{"compound": "gas-phase dissociative ionization e⁻ + Me2C=CH2 → CH3C(CH2)2 + H⁺ + 2 e⁻", "system": "parent molecule: isobutene", "method": "PBE0-D3(BJ)//ωB97X-D3(BJ)", "thermochemical threshold energy at 0 K [eV]": 17.24}
{"compound": "a free-standing (101) film of 6 cation layers cut from rutile (P42/mnm) TiO2", "system": "2×1 cell, with 7 H2O taken up on each face per 50 Å² cell", "method": "r2SCAN+rVV10", "remark": "not checked against measurements; some molecules are loosely bound and turn easily; sensitive to the arrangement of H", "change from the bulk in the spacing between cation layers 1 and 2 (counted from the face with the higher vacuum level) [%]": -1.0, "change from the bulk in the spacing between cation layers 2 and 3 (counted from the face with the higher vacuum level) [%]": 0.8, "change from the bulk in the spacing between cation layers 3 and 4 (counted from the face with the higher vacuum level) [%]": -0.6, "change from the bulk in the spacing between cation layers 4 and 5 (counted from the face with the higher vacuum level) [%]": 0.7, "change from the bulk in the spacing between cation layers 5 and 6 (counted from the face with the higher vacuum level) [%]": -0.9}
{"compound": "hydroxylated (-111) surface of monoclinic HfO2 with 2.3 terminal and 2.3 bridging OH groups per nm²", "system": "N atom (in C4H13HfN2O; bonded to 2 C and Hf, and to Hf of the surface; one of 2 alike) of the adsorbed product of the step O-Hf(NMe2)3* + H2O → O-Hf(NMe2)2(OH)* + HNMe2 (earlier: Hf(NMe2)4 binds at O-H and loses NMe2 as HNMe2), coverage 0.76 per nm²", "method": "PBEsol ΔSCF on r2SCAN+rVV10 geometries", "remark": "its lab check passed, but had no case like this; the product may have lower forms", "core-level N 1s binding energy (from the vacuum level of the adsorbate-free surface, calibrated to one measured line) [eV]": 403.31}
{"compound": "the gas-phase dissociative electron attachment e⁻ + C2F5COF → CF2CF2CFO + F⁻", "system": "parent molecule: pentafluoropropionyl fluoride", "method": "ωB97M-V//ωB97X-D3(BJ)", "remark": "not checked against measurements", "thermochemical threshold energy at 0 K [eV]": 2.00}
{"compound": "B20 cobalt monosilicide", "space_group": "P2_13", "system": "V_Si", "method": "PBEsol", "remark": "not checked against measurements", "relaxation volume [Å³]": -2.4, "change in the total moment from the defect [μB]": 0.0, "slope of the formation energy with tensile biaxial strain in the (001) plane [meV/%]": 44, "slope of the formation energy with tensile strain under uniaxial stress along [100] [meV/%]": 16}
{"compound": "a-Si3N4 with 4.3 NH2/nm² and 4.3 NH/nm²", "system": "C atom (in C5HF6O2, which has no bond to the surface; bonded to H and 2 C) of reacted hexafluoroacetylacetone (enol) (split into C5HF6O2 (with no bond to the surface) and H (on N)), coverage 0.86 per nm²", "method": "r2SCAN ΔSCF on r2SCAN+rVV10 geometries", "remark": "not checked against measurements; one small patch, and a learned potential made the glass; the surface is metastable, as it has a lower form; other products may be lower", "core-level C 1s binding-energy shift (relative to C bonded to H and 2 C in gaseous Hhfac) [eV]": -3.38, "initial-state part of the C 1s shift (relative to C bonded to H and 2 C in gaseous Hhfac) [eV]": -2.21, "final-state (screening) part of the C 1s shift (relative to C bonded to H and 2 C in gaseous Hhfac) [eV]": -1.17}
{"compound": "surface step NH3* + Cl* → NH2* + HCl* on the N/Ti-terminated (100) face of TiN", "method": "rev-vdW-DF2", "remark": "this method missed its lab check; freeing the products takes more than this barrier; a lower minimum lies just before the saddle; no saddle, and the path may rise further; a reactant or product has no intact minimum", "energy of the proposed path's top above the separately adsorbed reactants [eV]": 1.96}
{"compound": "reaction RhF6(g) + B2H6(g) → Rh(s) + 2 BF3(g) + 3 H2(g)", "method": "optB88-vdW//rev-vdW-DF2", "remark": "this method missed its lab check, putting depositions too far uphill", "electronic reaction energy [eV]": -13.47, "reaction free energy with each gas at 1 bar (200 °C) [eV]": -15.53, "reaction free energy with each gas at 1 bar (300 °C) [eV]": -15.90, "reaction free energy with each gas at 1 bar (400 °C) [eV]": -16.27}
{"compound": "hydroxylated β-Ga2O3(010), with 5.8 terminal OH and 5.8 bridging OH per nm²", "system": "reaction (O)2GaEt* + H2O → (O)2Ga(OH)* + C2H6 (co-reactant's ligand exchange; following O-H* + GaEt3 → O-GaEt2* + C2H6 and then O-H* + O-GaEt2* → (O)2GaEt* + C2H6; the grafted Ga is bonded to two O and two OH of the surface), 1.37 nm² cell", "method": "HSE06-D3(BJ)//r2SCAN+rVV10", "remark": "r2SCAN+rVV10 missed its lab check on barriers; a higher saddle may lie on the way; the barrier may be largely the molecule's release from another site", "activation barrier (from the adsorbed state) [eV]": 1.46, "transition-state energy (relative to the separated reactants) [eV]": 0.40, "reverse barrier (from the adsorbed products) [eV]": 1.15}
{"compound": "amorphous InGaZnO4 quenched at 270 K/ps", "system": "Ga atom (neighbours O at 1.80, 1.83 and 1.90 Å; H at 1.64 Å; nearest metal Zn at 3.07 Å; 1.64 Å from the defect) at an O vacancy holding two H (charge +2; as one H on metal and a hydroxyl; the missing O was bonded to 2 Ga and 1 Zn; nearest metals Ga at 1.8 Å, Zn at 1.9 Å, Ga at 2.4 Å, In at 2.8 Å and Zn at 3.6 Å)", "method": "r2SCAN", "remark": "such values missed their lab check; a learned potential made the glass; includes a lasting rearrangement of the glass", "quadrupole coupling C_Q of ⁷¹Ga [MHz]": -16.8, "field-gradient asymmetry η": 0.14}
{"compound": "Al,Ce-codoped m-HfO2 (P21/c), 6.25% Al and 3.12% Ce per cation site, compensating V_O on 1.56% of O sites", "system": "stress-free, one quasi-random Hf29Al2CeO63 cell", "method": "HSE06 on r2SCAN+rVV10 geometries", "remark": "not checked against measurements", "theoretical band gap (counting any defect levels) [eV]": 3.93}
{"compound": "the reaction CH* → C* + H* on Mo(110) precovered with 10.7 O per nm²", "system": "1.12 nm² cell", "method": "harmonic transition-state theory on optB88-vdW//rev-vdW-DF2", "remark": "the same calculation in rev-vdW-DF2 missed its lab check on clean surfaces' barriers; the layer has a lower arrangement that the search missed; the layer rearranges into a higher form than its reference, and a lower one may exist", "log10 of the forward rate constant in s⁻¹ (200 °C)": 2.6, "log10 of the forward rate constant in s⁻¹ (300 °C)": 4.5, "log10 of the forward rate constant in s⁻¹ (400 °C)": 5.8}